Simulation summary

Compound & Space group & System & Method & Volume [Å³ per atom] \\
\hline
MgCd2S2Se & I-4m2 & +2.4% biaxial strain in the (001) plane & DFT-LDA & 24.4 \\
half-Heusler TaFeSb & F$\bar{4}$3m, #216 & +0.8% biaxial strain in the (111) plane & r²SCAN+rVV10 & 17.3 \\